Simulation summary

Calculations on TiGe3O8 (P3m1) with PET-MAD-S 1.6 (machine-learned potential) (remark: doubtful: the cell and its end members may not have kept one structure) yield a ΔE_mix vs. P63/mmc TiO2 and P63/mmc GeO2 of -23.00 meV atom⁻¹.